Calculated properties

Formula	Space group	System	Method	Remark	Result
quartz (SiO₂)	P3₂21	substitutional phosphorus on the silicon site adjacent to substitutional boron on the silicon site (PSi–BSi), charge 0, atom: B with 3 O at 1.37 to 1.38 Å, part of the defect	r2SCAN ΔSCF	such values missed their lab check, which had only other elements	B 1s core-level shift with respect to B_Si in the -1 charge state 1.39 eV; initial-state B 1s binding-energy shift with respect to the B_Si defect with charge -1 1.36 eV; final-state contribution to the B 1s core-level shift relative to B on the Si site in charge state -1 0.03 eV
bare NiAl (110) substrate	-	B atom (bonded to 3 Cl, and to Ni of the surface) of intact adsorbed BCl3, at a coverage of 1.08/nm²	PBEsol ΔSCF on r2SCAN+rVV10 geometries	not checked against measurements	B 1s binding energy shift relative to B bonded to 3 Cl in gas-phase BCl₃, with the work function of the adsorbate-free surface added -3.69 eV
h-BN	-	nitrogen-on-boron antisite (NB), at the measured lattice, charge 0, atom: B with 3 N at 1.44 to 1.45 Å, 2.5 Å from the defect	HSE06 ΔSCF on r2SCAN geometries	such values missed their lab check, which had only other elements	ΔBE(B 1s) vs. defect-free bulk 0.12 eV
MgO	Fm3̄m	hydrogen interstitial adjacent to substitutional boron on the magnesium site (Hᵢ–B_{Mg}), charge 0, atom: B with 1 H at 1.14 Å, 3 O at 1.56 Å and 3 Mg at 2.51 Å, part of the defect	HSE06 ΔSCF on r2SCAN geometries	such values missed their lab check, which had only other elements	B 1s core-level shift with respect to B_Mg in the +1 charge state -3.10 eV